DFT results

Li5TlO3 [P3m1, no. 156]
functional: r2SCANh
volume: 11.0 Å^3/atom

TlCdI2Cl [Amm2, no. 38]
functional: r²SCAN
volume: 36.4 Å^3/atom

PtGeTe3 [R3m]
functional: r2SCAN+rVV10
volumetric mass density: 8.13 g/cm^3
ΔE vs. competing phases: 37 meV per atom
cohesive energy of the solid: 3.78 eV atom⁻¹
D(EF): 0.27 per eV per atom

Ra2YPaO6 [Fm-3m]
functional: r²SCAN
magnetization M: 0.00 μB/atom

Cs2NiGeBr6 [R3m, no. 160]
functional: r²SCAN
enthalpy of formation: -1.24 eV atom⁻¹

wolframite-type InTaO4
functional: r2SCANh
theoretical minimum vertical gap between the valence and conduction bands: 5.37 eV
theoretical band gap with SOC: 5.17 eV
volumetric mass density: 8.30 g/cm^3
ΔE vs. competing phases: -64 meV per atom

RuBr3 [Pmmn]
functional: r2SCAN+rVV10
enthalpy of formation: -0.41 eV atom⁻¹
expt.: RuBr3 (phase not stated): formation enthalpy -33 kcal/mol (298 K)

Na2ZnSnS4 [I-4, no. 82]
functional: HSE
theoretical VBM–CBM gap: 3.13 eV
expt.: band gap 3.1 eV (tetragonal)